First-principles data

## ordered Ti2NiSi1.5Ge0.5 (Amm2)
DFT (r2SCAN) results
density: 5.530 g/cm³
mean distance to the nearest neighbour: 2.400 Å
lattice constant a: 3.866 Å
lattice constant b: 8.512 Å
lattice constant c: 8.498 Å
mean distance from the Ni site to its 4 nearest neighbours: 2.327 Å

## Mg3TaS4 (Cmmm)
DFT (r2SCAN) results
density: 4.694 g/cm³
mean distance to the nearest neighbour: 2.554 Å
lattice constant a: 7.460 Å
lattice constant b: 10.38 Å
lattice constant c: 3.492 Å
mean distance from the S site to its 6 nearest neighbours: 2.568 Å

## Nb2Ag (I4/mmm)
DFT (r2SCAN) results
density: 9.198 g/cm³
mean distance to the nearest neighbour: 2.772 Å
lattice constant a: 2.772 Å
lattice constant c: 13.80 Å
mean distance from the Nb site to its 12 nearest neighbours: 2.940 Å

## C10H8Br2I2N2Pd (P-1)
rVV10 results
density: 2.895 g/cm³
mean distance to the nearest neighbour: 1.366 Å
lattice constant a: 5.587 Å
lattice constant b: 7.266 Å
lattice constant c: 9.945 Å
mean distance from the I site to its first shell of neighbours: 2.678 Å

## Sc4SnSb2Se (I-42m)
DFT (r2SCAN) results
density: 3.808 g/cm³
mean distance to the nearest neighbour: 2.756 Å
lattice constant a: 6.420 Å
lattice constant c: 13.14 Å
mean distance from the Sc site to its 4 nearest neighbours: 2.803 Å

## TiNb2Cd (P4_2/mmc)
DFT (r2SCAN) results
density: 7.913 g/cm³
mean distance to the nearest neighbour: 2.680 Å
lattice constant a: 5.221 Å
lattice constant c: 5.329 Å
mean distance from the Cd site to its 12 nearest neighbours: 2.939 Å

## Ta4TiSSe9 (R3m)
r2SCAN+rVV10 results
density: 7.633 g/cm³
mean distance to the nearest neighbour: 2.571 Å
lattice constant a: 3.444 Å
lattice constant c: 96.24 Å
mean distance from the Ti site to its 6 nearest neighbours: 2.558 Å

## Th2CrSnN2As2 (P-4m2)
DFT (r2SCAN) results
density: 8.332 g/cm³
mean distance to the nearest neighbour: 2.566 Å
lattice constant a: 4.118 Å
lattice constant c: 9.549 Å
mean distance from the Cr site to its 8 nearest neighbours: 2.845 Å

## Y4PdPtN4 (Cmmm)
DFT (r2SCAN) results
density: 7.863 g/cm³
mean distance to the nearest neighbour: 2.182 Å
lattice constant a: 4.859 Å
lattice constant b: 12.76 Å
lattice constant c: 4.859 Å
mean distance from the Y site to its 5 nearest neighbours: 2.406 Å

## Ba2SBr2 (R-3m)
r2SCAN+rVV10 results
density: 4.127 g/cm³
mean distance to the nearest neighbour: 3.194 Å
lattice constant a: 4.699 Å
lattice constant c: 29.45 Å
mean distance from the Ba site to its 6 nearest neighbours: 3.214 Å

## VCu7Ge2 (I4/mmm)
DFT-PBEsol results
density: 7.748 g/cm³
mean distance to the nearest neighbour: 2.463 Å
lattice constant a: 3.763 Å
lattice constant c: 19.41 Å
mean distance from the Cu site to its first shell of neighbours: 2.578 Å

## MgHfRh4Zn2 (I4mm)
DFT (r2SCAN) results
density: 10.66 g/cm³
mean distance to the nearest neighbour: 2.630 Å
lattice constant a: 6.165 Å
lattice constant c: 12.21 Å